formula & space group & case & method & result \\
\hline
orthorhombic tungsten(VI) oxide & Pbcn & - & HSE06 & maximum distance from O to its first-shell neighbors 2.033 Å \\
AgCNO & Cmcm & at a pressure of 6 GPa & r2SCAN+D3(BJ) & maximum distance from O to its first-shell neighbors 1.241 Å; volumetric strain -14.57 % \\
silica & P212121 & +0.5% biaxial strain parallel to (001) & PBEsol & maximum distance from O to its first-shell neighbors 1.620 Å; strain perpendicular to the (001) plane 0.067 % \\
R-Nb2O5 & C2/m & -0.75% biaxial strain in the (100) plane & HSE06 & maximum distance from O to its first-shell neighbors 2.198 Å \\